According to r2SCAN+rVV10, ordered TlHg1.5Cd1.5SnAsSe6 in No. 5 has an E_form of -0.4 eV atom⁻¹.
According to r²SCAN, copper antimony ditelluride in No. 186 has an atomic volume of 28 Å³ per atom.
According to HSE06, RhTa5O10F8 in P-1 has a theoretical electronic band gap of 3.7 eV.
According to r2SCAN+rVV10, yttrium tritelluride in No. 11 (wavelength: 795, thickness: 10) has a colour coordinate b* of -2, a chroma C* of 2, a solar absorptance αs (flat surface) of 63 %, a visible light transmittance of a film 10 nm thick of 48 %, a width of the energy window where the principal components of Re ε differ in sign of 0.04 eV and a variation of reflectance R with polarisation at 795 nm of 35 points.
At the r²SCAN level, Sc4S3Cl2 in R-3m shows a net magnetic moment μ of 0.0 μB per atom.
According to HSE06+D3, In2GaSiSe3 in No. 164 has a theoretical direct gap Eg^dir of 1.20 eV, a theoretical energy gap including spin-orbit interaction of 1.18 eV, a crystal density of 5.25 g/cc and an energy above the convex hull of competing phases of 21 meV per atom.
According to r²SCAN, the (0001) surface plane of DyGaAl in No. 194 has a surface energy of 1.3 J/m².
According to r²SCAN, VRuB2 in No. 26 has a bulk modulus K of 280 GPa.
At the HSE06 level, ordered Ga0.5Al1.5O3 in No. 8 shows a net magnetic moment μ of 0.0 μB per atom.
According to anisotropic Eliashberg theory in r2SCAN, Y2NbC2 in No. 164 (spin-orbit: if heavy) has an anisotropic Migdal–Eliashberg critical temperature Tc (r²SCAN, SOC-corrected where applicable) of 1.6 K.
At the r²SCAN level, NaGeTe2 in No. 10 shows a modulus of elasticity in shear of 11 GPa and a tensile modulus of 26 GPa.
According to r²SCAN, Sc4PdAu5 in No. 123 has an E_form of -0.9 eV atom⁻¹.